First-principles data

W3Te2S4, sheet
functional: PET-OMat-S (machine-learned potential)
ω_max(Γ) of the simulation cell: 391.2 1/cm

Al2GaP2As [P3m1], (11-20) facet, film thickness 7.8 Å
functional: HSE06@PBE
computed E_g: 2.00 eV

InGaS2 [Pmn2_1], (100) facet, film thickness 7.6 Å
functional: HSEsol
electron affinity: 4.50 eV

InAlSbAs [P3m1], (11-20) facet, film thickness 6.6 Å
functional: PBEsol0
computed E_g: 1.94 eV

ZnGeN2 [R3m]
functional: PW91
computed E_g: 0.00 eV
expt.: ZnGeN2 (orthorhombic, Pna21): band gap = 3.3 eV (direct)

Al4SiO8 [C2/m]
functional: DFT-PBEsol
incompressibility: 192 GPa
expt.: Al4SiO8 (mullite, Pbam): bulk modulus = 167.5 GPa (single crystal, 298 K, derived from single-crystal elastic constants, resonant ultrasound spectroscopy)

NbB2, (11-20) surface slab, approx. thickness 9 Å, W instead of the outermost Nb
functional: optB86b-vdW
work function: 5.48 eV

K2O6BrCl [R3m]
functional: DFT (r2SCAN)
a: 5.863 Å
unit cell dimension c: 16.77 Å

InCu3O2 [R-3m], Cd substituting for In, 1-in-4 replacement
functional: DFT-PBEsol
a: 5.722 Å
unit cell dimension c: 9.725 Å
avg. dopant–NN distance (2 neighbors): 2.411 Å
per-atom volume change ΔV/V_0: -0.860 %

In2Ga2AlAs5 [R3m], (11-20) facet, film thickness 6.2 Å
functional: PET-OMAD-S (machine-learned potential)
surface energy γ: 0.61 J m-2

Hf2SeSTe2, sheet
functional: WC
work function: 4.80 eV

In3Sn [Cmmm]
functional: DFT-PBEsol
DOS near E_F (about ±0.4 eV): 0.447 states/eV per atom

GaAl2Sb3 [P3m1]
functional: DFT-PBE
cell volume per atom: 30.2 Å3/atom

alpha-quartz SiO2 [P3221], (0001) surface, 9.1 Å film
functional: SevenNet-0 (machine-learned potential)
surface energy γ: 2.21 J m-2
expt.: SiO2 (quartz, P3121): mean surface energy = 0.78 J/m² (powder)

Zn5S4Te [Cm], P substituting for S (site 2 of 4), 1-in-12 replacement
functional: DFT-PBEsol
a: 6.693 Å
unit-cell parameter b: 3.864 Å
unit cell dimension c: 16.27 Å
avg. dopant–NN distance (4 neighbors): 2.281 Å
per-atom volume change ΔV/V_0: -0.095 %

Fe [Fm-3m], (110) surface, 3.6 Å film
functional: PW91
remark: doubtful
computed E_g: 0.00 eV
expt.: bulk Fe (phase not stated): band gap = 0 eV (a metal, no gap)

Li3As [P6/mmm], (11-20) facet, film thickness 11.3 Å
functional: PBE+D3(BJ)
ionization potential: 3.78 eV

HfZrS4 [P-3m1], Se substituting for S (next to 3 Hf), 1-in-16 replacement
functional: r2SCAN+D3(BJ)
a: 3.655 Å
unit cell dimension c: 11.76 Å
avg. dopant–NN distance (3 neighbors): 2.661 Å
per-atom volume change ΔV/V_0: 0.954 %

tetragonal gamma-LiAlO2, (001) facet, film thickness 9.4 Å
functional: DFT-PBEsol
electron affinity: 2.53 eV

Pb2ZrHfO6 [R3m]
functional: DFT-PBE
cell volume per atom: 14.8 Å3/atom

MgZnO2 [I4_1/amd]
functional: HSE06@PBE
computed E_g: 3.49 eV
expt.: Mg0.5Zn0.5O (alloy): band gap = 4.5 eV (film, metastable solid solution)

W2S3Se [P3m1], neutral W antisite on the Se site, 24-atom host supercell
functional: rev-vdW-DF2
avg. 1NN radial relaxation around the defect (+ outward, − inward): -0.061 Å
max. displacement of host atoms: 0.067 Å

MgZn5O6 [P3m1], neutral missing Zn atom (site 2 of 5), 36-atom host supercell
functional: DFT-PBEsol
avg. 1NN radial relaxation around the defect (+ outward, − inward): 0.315 Å
max. displacement of host atoms: 0.492 Å

SrHfC3N6 [R3], Ca substituting for Sr, 1-in-4 replacement
functional: HSE06@PBE
computed widest gap in the density of states around E_F: 4.904 eV
computed ε(lowest unoccupied) − ε(highest occupied): 4.904 eV